First-principles data

Compound; Symmetry; System; Theory; Remark; Result
monoclinic gallia; -; S_O-v_Ga associate, Ga site with 4 O neighbours at a mean 1.84 Å and O site with 3 Ga neighbours at a mean 1.87 Å, magnetic moment 1 μ_B at q = 0 and 0 μ_B at q = -1; HSE06; "the same atoms are lower as another defect; such energies were too low in their lab check"; vertical photoionization energy (electron release from charge -1) 2.45 eV
monoclinic ZrO2; P21/c; Au on Zr's site, net spin 1 μB at charge -4 and 0 μB at charge -5; HSE06; "it has rearranged away from the named sites; one charge is never the lowest (negative U); an unsure charge correction; such energies were too low in their lab check"; vertical photoionization energy (electron release from charge -5) 2.41 eV
ordered Hf0.5Zr0.5O2; Pc; Sc_Hf-H_i associate, net magnetization 1 μB (q = -1), 0 μB (q = -2); HSE06; "one charge is never the lowest (negative U); such energies were too low in their lab check"; vertical photoionization energy (electron release from charge -2) 4.82 eV
c-indium sesquioxide; -; Mg_In-v_In associate, first In site 6-coordinate by O, mean 2.18 Å, second In site 6-coordinate by O, mean 2.19 Å, spin-only moments 2 μB (charge 0) and 1 μB (charge -1); r2SCAN; such energies were too low in their lab check; vertical photoionization energy (electron release from charge -1) 1.48 eV
monoclinic hafnium dioxide; -; F_O-In_Hf associate, at the O site with 3 Hf neighbors (average distance 2.08 Å), spin moment 1 μB in the +1 charge state and 0 μB in the 0 charge state; DD-r2SCAN; "the host also self-traps holes; such values missed their lab check"; vertical photoionization energy (hole release from charge +1) 2.18 eV
boron nitride; F-43m; H_i center, M_tot = 1 μ_B at q = 0, M_tot = 0 μ_B at q = -1, metastable state at q = -1; r2SCAN; such energies were too low in their lab check; "vertical photoionization energy (electron release from charge -1) 1.39 eV; vertical emission energy if radiative (hole capture at charge -1) 3.61 eV"
rutile TiO2; P42/mnm; Mg on Ti's site, net spin 1 μB at charge -1 and 0 μB at charge -2; HISS; "one charge is never the lowest (negative U); depends on the cell's size; the host also self-traps holes; such values missed their lab check"; vertical photoionization energy (hole release from charge -1) 2.57 eV
β-trisilicon tetranitride; -; C_Si-Ti_Si associate, M_tot = 1 μ_B at q = -1, M_tot = 0 μ_B at q = -2, metastable state at q = -2; r2SCAN; "it has rearranged away from the named sites; a lower electronic state was found; such energies were too low in their lab check"; "vertical photoionization energy (electron release from charge -2) 2.90 eV; vertical emission energy if radiative (hole capture at charge -2) 2.09 eV"